Calculated properties

* ZrCoNi (#74): r2SCAN heat of formation -0.29 eV atom⁻¹